DFT results

With DFT (r2SCAN), we obtain for ZrTiO4 [P2/c] a mean on site force constant (Zr) of 296 N/m, a mean on site force constant (Ti) of 383 N/m and a mean on site force constant (O) of 224 N/m. With r2SCAN + spin-orbit coupling, we obtain for MgHgS2 [Cm] a undoped conductivity over relaxation time (900 K) of 0.00072 ×10¹⁸ per Ω m s. Measurements on ZnSb (Pbca) find a thermal conductivity of 1.6 W/(m K) (thermoelectric material). Calculations on CdSb-type ZnSb (absolute temperature 300 K) with DFT (r2SCAN) yield a lattice thermal conductivity of 2.6 W/(m K), an isotopically pure lattice thermal conductivity of 2.6 W/(m K), a lattice thermal conductivity in 100 nm grains of 1.3 W/(m K), a lattice thermal diffusivity of 1.6 mm²/s, an isochoric heat capacity of 1.64 MJ/(m³ K) and a heat capacity weighted anharmonic linewidth percent of frequency of 4.6. With r2SCAN + spin-orbit coupling, we obtain for electrons in the conduction band of NASICON-type RbSn2(PO4)3 a Seebeck coefficient at 900 K (doping 1e+18 per cm³) of -554 μV/K, a Seebeck coefficient at 900 K (doping 1e+19 per cm³) of -357 μV/K and a Seebeck coefficient at 900 K (doping 1e+20 per cm³) of -172 μV/K. With r2SCAN + spin-orbit coupling, we obtain for gray tin (Sn) (remark: The undoped crystal's own electrons and holes change the coefficient by 10 μV/K or more up to 10¹⁹ per cm³ at 300 K, up to 10²⁰ at 600 K and up to 10²⁰ at 900 K, and the second set's often at heavier doping and lower temperature too. Those values, of which some even have their sign reversed, hang on the overlap, and on giving electrons and holes the same relaxation time. r2SCAN can close a real gap. HSE06 gives these bands no gap) a undoped Seebeck coefficient (300 K) of -67 μV/K, a undoped Seebeck coefficient (600 K) of -87 μV/K and a undoped Seebeck coefficient (900 K) of -93 μV/K. Calculations on CaLa2Ta2N6 [I4/mmm] with r2SCAN + spin-orbit coupling (remark: The undoped crystal's own electrons and holes change the coefficient by 10 μV/K or more up to 10¹⁸ per cm³ at 300 K, up to 10¹⁹ at 600 K and up to 10²⁰ at 900 K, and the second set's often at heavier doping and lower temperature too. Those values, of which some even have their sign reversed, hang on the gap, and on giving electrons and holes the same relaxation time. r2SCAN usually makes a gap too narrow. HSE06 gives these bands a gap of 0.78 eV) yield a undoped conductivity over relaxation time (a, 300 K) of 0.023 ×10¹⁸ per Ω m s, a undoped conductivity over relaxation time (a, 600 K) of 0.79 ×10¹⁸ per Ω m s, a undoped conductivity over relaxation time (a, 900 K) of 3.1 ×10¹⁸ per Ω m s, a undoped conductivity over relaxation time (c, 300 K) of 4.1e-05 ×10¹⁸ per Ω m s, a undoped conductivity over relaxation time (c, 600 K) of 0.00097 ×10¹⁸ per Ω m s and a undoped conductivity over relaxation time (c, 900 K) of 0.010 ×10¹⁸ per Ω m s. With DFT (r2SCAN), we obtain for ZnMo2O7 [P2_1] (remark: signs depend on the cell's orientation) an electrons' part of the Pockels coefficient (r22) of -0.95 pm/V, an electrons' part of the Pockels coefficient (r43) of 0.42 pm/V, an electrons' part of the Pockels coefficient (r41) of -0.10 pm/V, an electrons' part of the Pockels coefficient (r12) of -0.19 pm/V, an electrons' part of the Pockels coefficient (r61) of -0.20 pm/V and an electrons' part of the Pockels coefficient (r52) of -0.10 pm/V. With r2SCAN + spin-orbit coupling, we obtain for electrons in the conduction band of LaAsS [Pnma] (remark: The undoped crystal's own electrons and holes change the coefficient by 10 μV/K or more up to 10¹⁸ per cm³ at 300 K, up to 10¹⁹ at 600 K and up to 10²⁰ at 900 K, and the second set's often at heavier doping and lower temperature too. Those values hang on the gap, and on giving electrons and holes the same relaxation time. r2SCAN usually makes a gap too narrow. HSE06 gives these bands a gap of 0.11 eV) a Seebeck coefficient at 600 K (doping 1e+18 per cm³) of -49 μV/K, a Seebeck coefficient at 600 K (doping 1e+19 per cm³) of -116 μV/K and a Seebeck coefficient at 600 K (doping 1e+20 per cm³) of -85 μV/K. With DFT (r2SCAN), we obtain for SbO2F [Cc] (absolute temperature 600 K) a cubic forces at classical thermal displacements percent of harmonic of 20, a four phonon percent of heat carrying phonons scattering of 9 and a tunnelling percent of conductivity of 8. Calculations on MgInGaSe4 [I-4] (absolute temperature 600 K) with r2SCAN+rVV10 yield a lattice thermal conductivity (a) of 2.0 W/(m K), a lattice thermal conductivity (b) of 2.0 W/(m K) and a lattice thermal conductivity (c) of 3.0 W/(m K). With DFT (r2SCAN), we obtain for Mg2TiSiN4 [Pmn21] a mean phonon frequency (Mg) of 333 cm-1, a mean phonon frequency (Ti) of 350 cm-1, a mean phonon frequency (Si) of 491 cm-1 and a mean phonon frequency (N) of 574 cm-1. Calculations on BaIn(BF4)F2 [P1] with DFT (r2SCAN) (remark: signs depend on the cell's orientation) yield a piezoelectric stress coefficient (e11) of -0.43 C/m², a piezoelectric stress coefficient (e12) of -0.25 C/m², a piezoelectric stress coefficient (e13) of -0.01 C/m², a piezoelectric stress coefficient (e14) of -0.02 C/m², a piezoelectric stress coefficient (e15) of 0.05 C/m² and a piezoelectric stress coefficient (e16) of -0.04 C/m².